Q: What does PBE give for AlIn2P2As (space group I-4m2)?
A: The orientationally averaged effective hole mass (harmonic average) is 0.146 m_0, the VRH shear modulus G is 32.95 GPa, the VRH-averaged elastic modulus E is 84.04 GPa, the C11 is 114.6 GPa and the C12 is 26.50 GPa.

Q: What does LDA give for Ga2PAs (space group Pm) (+1.2% biaxial strain in the (010) plane)?
A: The orientationally averaged effective hole mass (harmonic average) is 0.135 m_0, the strain energy Es is 3.119 meV atom⁻¹ and the average in-plane stress (tensile positive) is 2.077 GPa.

Q: What does GLLB-SC give for ordered Ba₀.₅Sr₀.₅HfO₃ (space group P4/mmm, no. 123) ([110], [001] shear strain component = +1.5%) (remark: doubtful)?
A: The orientationally averaged effective hole mass (harmonic average) is 1.468 m_0.

Task: estimate the r2SCAN result for ScSiGeNbO8 (space group I-4m2).
Answer: orientationally averaged effective hole mass (harmonic average) 3.114 m_0

Q: What does PBE give for CsLuC2O6 (space group C2/c) (-2% uniaxial strain along [100]) (remark: doubtful)?
A: The orientationally averaged effective hole mass (harmonic average) is 3.008 m_0.

Task: estimate the PBEsol result for Mg₂O₆SiTi (space group R3, no. 146).
Answer: orientationally averaged effective hole mass (harmonic average) 1.630 m_0

Q: What does PBE give for Ba₂O₉SrTi₃ (space group P3̄m1, no. 164) (remark: doubtful)?
A: The orientationally averaged effective hole mass (harmonic average) is 1.151 m_0.

Q: What does PBEsol give for ordered W₀.₇₅Mo₀.₂₅O₃ (space group P4mm, no. 99) (external pressure of 12 GPa) (remark: doubtful)?
A: The orientationally averaged effective hole mass (harmonic average) is 1.588 m_0.